RPBE at r²SCAN's lattice gives a vacancy of Ti next to interstitial H in anatase TiO2 (space group I41/amd) (charge -3, C1 symmetry) a H-O bond distance at the defect site of 0.999 Å and a H···A distance (A = nearest acceptor faced by the defect H, here O) of 1.652 Å.
r²SCAN+rVV10//rev-vdW-DF2 predicts that Al(hfac)(CH3) adsorbed on Rh(211) (hfac: hexafluoroacetylacetonate) (remark: the same calculation in rev-vdW-DF2 missed its lab check; the slab's lower magnetic state isn't used) has an energy of formation from Al(s), CH4(g), H2O(g), HF(g) and H2(g) of 5.30 eV.
ωB97M(2) with measured sublimation enthalpies and rev-vdW-DF2's formation energy of the solid predicts that the reaction TiCpCl3(g) + 7/6 Si3H8(g) → TiSi2(s) + CpH(g) + 3/2 SiCl2(g) + 25/6 H2(g) (remark: the same calculation in ωB97M-V missed its lab check) has a ΔH_298K for the reaction of 1.98 eV.
detailed balance with unit sticking on optB88-vdW//rev-vdW-DF2 predicts that CH3CN adsorbed on Mo(110) (remark: the same calculation in rev-vdW-DF2 missed its lab check on binding energies) has a log10(k_des/s⁻¹) at 200 °C of -15.4, a log10(k_des/s⁻¹) at 300 °C of -9.7 and a log10(k_des/s⁻¹) at 400 °C of -5.7.
DFT-r2SCAN gives H interstitial in amorphous In-Ga-Zn-O (In:Ga:Zn = 1:2:1) (averaged over O sites with 1 Ga + 3 Zn neighbours) (remark: a learned potential made the glass; not checked against measurements) a ΔE relative to the O-site average, q = +1 of 0.03 eV.
r²SCAN+rVV10 gives an α-In2Se3 monolayer (at -2% biaxial strain, in a form with sixfold metals and the middle anion centred (AbCaB), on the polar form's lattice) (remark: not checked against measurements) a total energy referenced to the polar state of 11.00 meV per 5-atom cell.
TASK on r²SCAN geometries gives bulk InAs (F-43m) in which 3.7% of the indium sites are occupied by silicon (impurity density 6.6×10²⁰ cm⁻³) (ordered neutral dopants, r2SCAN+rVV10 lattice parameters of the pristine host, spin-orbit coupling neglected) (remark: not checked against measurements) a Fermi energy measured from the bottom of the conduction band for rigid filling of the undoped host bands with as many electrons of 1.285 eV and a N(EF) of the undoped host with rigid bands filled to the same electron concentration of 3.5e+21 per eV per cm³.
ωB97X-D3(BJ) predicts that gaseous B(iPr)Cl2⁺ (doublet, cation of: dichloro(isopropyl)borane) has a lowest Hirshfeld spin population on a single Cl atom of 0.08 and a most positive spin population of an individual chlorine atom from Hirshfeld analysis of 0.12.